DFT results

Compound & Space group & System & Functional & Remark & E$_{form}$ [eV] \\
\hline
RbH4VO2F4 & C2/c & neutral F vacancy (site 1 of 2), 24-atom cell, from the pure elements & r2SCAN+D3(BJ) & - & 5.48 \\
Mg$_3$Cd$_3$Se$_4$Te$_2$ & P1, No. 1 & neutral magnesium vacancy (site 1 of 3), vs. pure elements, 24 atoms/cell & vdW-DF2 & doubtful: it includes the strain energy of another functional's geometry & 4.09 \\
Sr$_2$Mg$_4$InGa$_3$ & P-4m2, No. 115 & neutral magnesium-on-gallium antisite (5-fold site), vs. pure elements, 30 atoms/cell & DFT-LDA & doubtful: it includes the strain energy of another functional's geometry & 1.07 \\
CoNi$_2$Cu & I-4m2, No. 119 & neutral nickel vacancy (site 1 of 2), vs. pure elements, 36 atoms/cell & PET-OMat-S (machine-learned potential) & - & 1.43 \\
AgInBi & F-43m, No. 216 & neutral silver vacancy, vs. pure elements, 24 atoms/cell & HSE06 hybrid DFT & doubtful: it includes the strain energy of another functional's geometry & 0.12 \\
Rh$_3$Cu$_3$S$_8$ & R-3m, No. 166 & neutral sulfur vacancy (next to 2 Cu and 2 Rh), vs. pure elements, 28 atoms/cell & DFT (PBEsol) & - & 1.51 \\
CoAuAgSn2 & P3m1 & neutral Co vacancy, 30-atom cell, from the pure elements & r2SCAN meta-GGA & doubtful & -1.11 \\
Ca$_2$Pd$_2$Si & Fdd2, No. 43 & neutral silicon-on-palladium antisite, vs. pure elements, 30 atoms/cell & r2SCAN+SOC & doubtful: it includes the strain energy of another functional's geometry & 1.11 \\
Ag$_2$Te$_3$Mo$_3$O$_{16}$ & C2, No. 5 & neutral tellurium interstitial, vs. pure elements, 24 atoms/cell & DFT (PBEsol) & - & 3.85 \\
BaCaMn2O5 & P4/mmm & neutral Ca-on-Mn antisite, 36-atom cell, from the pure elements & BEEF-vdW & not the ground state; doubtful: it includes the strain energy of another functional's geometry & -1.36 \\
HfV$_2$Ga$_4$ & I4/mmm, No. 139 & neutral gallium vacancy, vs. pure elements, 28 atoms/cell & MACE-MPA-0 (machine-learned potential) & - & 1.81 \\
Sc3InAl3N7 & Cm & neutral O interstitial, 42-atom cell, from the pure elements & OFR2 & doubtful: it includes the strain energy of another functional's geometry & 0.01 \\
Co$_4$AsSb$_3$ & Pmm2, No. 25 & neutral arsenic interstitial, vs. pure elements, 32 atoms/cell & BLYP & doubtful: it includes the strain energy of another functional's geometry & 5.11 \\
Cs$_4$HF$_3$ & Pm-3m, No. 221 & neutral hydrogen vacancy, vs. pure elements, 32 atoms/cell & PET-OMat-S (machine-learned potential) & - & 0.67 \\
Mg$_2$Pt$_6$B & P4/mmm, No. 123 & neutral magnesium vacancy, vs. pure elements, 36 atoms/cell & SevenNet-0 (machine-learned potential) & - & 2.94 \\
LiCu$_3$MnSe$_4$ & P-43m, No. 215 & neutral copper vacancy, vs. pure elements, 36 atoms/cell & DFT (PBEsol) & - & 0.67 \\
Si$_7$Ge$_2$Sn$_5$ & Cm, No. 8 & neutral germanium vacancy (next to 1 Si and 3 Sn), vs. pure elements, 42 atoms/cell & vdW-DF3-opt1 & doubtful & 1.19 \\
Ta$_2$W$_2$MoN$_5$ & P-6m2, No. 187 & neutral nitrogen vacancy (next to 3 Mo and 3 W), vs. pure elements, 40 atoms/cell & HSE06 hybrid DFT & doubtful: it includes the strain energy of another functional's geometry & -0.37 \\
MoRu$_7$Co$_2$ & Cm, No. 8 & neutral ruthenium vacancy (site 7 of 7), vs. pure elements, 30 atoms/cell & DFT (PBEsol) & - & 2.51 \\
Sc$_5$Si$_3$ & P6$_3$/mcm, No. 193 & neutral scandium vacancy (8-fold site), silicon-rich, 32 atoms/cell & rVV10 & doubtful: it includes the strain energy of another functional's geometry & 1.37 \\
MnCo$_5$Al$_4$ & P4/mmm, No. 123 & neutral aluminum vacancy (site 2 of 2), vs. pure elements, 40 atoms/cell & DFT (PBEsol) & - & 3.63 \\
Ga$_3$B$_2$P$_5$ & R3m, No. 160 & neutral boron vacancy (site 2 of 2), vs. pure elements, 30 atoms/cell & HSE06 hybrid DFT & doubtful: it includes the strain energy of another functional's geometry & 2.17 \\
GaAlTeSe & P3m1 & neutral Al vacancy (site 3 of 4), 48-atom cell, from the pure elements & r2SCAN+D3(BJ) & - & 2.28 \\
CrAl$_7$ & Fm-3m, No. 225 & neutral aluminum vacancy (next to 10 Al and 2 Cr), aluminum-rich, 32 atoms/cell & rev-vdW-DF2 & doubtful: it includes the strain energy of another functional's geometry & 0.84 \\
Ca$_2$TiO$_4$ & Fddd, No. 70 & neutral oxygen vacancy, vs. pure elements, 28 atoms/cell & r2SCAN meta-GGA & - & 6.30 \\
Sn$_5$GeSi$_4$ & Cm, No. 8 & neutral germanium-on-silicon antisite (next to 4 Sn), vs. pure elements, 30 atoms/cell & PBEsol+D3(BJ) & doubtful: it includes the strain energy of another functional's geometry & -0.25 \\
Nb$_3$W & R-3m, No. 166 & neutral niobium vacancy, niobium-rich, 32 atoms/cell & OFR2 & doubtful: it includes the strain energy of another functional's geometry & 3.15 \\
Au$_4$InBiSb$_2$ & I4/mmm, No. 139 & neutral indium-on-bismuth antisite, vs. pure elements, 32 atoms/cell & DFT-LDA & doubtful: it includes the strain energy of another functional's geometry & -0.33 \\
RuNi4Al5 & P4/m & neutral Al vacancy (14-fold site), 30-atom cell, from the pure elements & r2SCAN meta-GGA & - & 3.04 \\
Yb7Au3 & P63mc & neutral Yb vacancy (site 3 of 3), 40-atom cell, Au-rich & r2SCAN meta-GGA & doubtful & 0.52 \\
VIr$_7$ & Fm-3m, No. 225 & neutral oxygen interstitial, iridium-rich, 32 atoms/cell & r2SCAN meta-GGA & doubtful & 0.65 \\
Zr5Si3N & P-31m & neutral Zr vacancy (17-fold site), 54-atom cell, from the pure elements & DFT-LDA & doubtful: it includes the strain energy of another functional's geometry & 4.92 \\